Simulation summary

At the DFT-PBE level, monoclinic Ni₂TiHfSi₄ (space group Pm) (+1% [100] uniaxial strain) shows an a-axis lattice constant of 5.978 Å, a unit-cell parameter b of 2.911 Å, a unit-cell edge length c of 6.642 Å, a density of 6.553 g/cm³, a mean nearest-neighbor separation of 2.434 Å and a minimum distance from Hf to its nearest neighbors of 2.684 Å.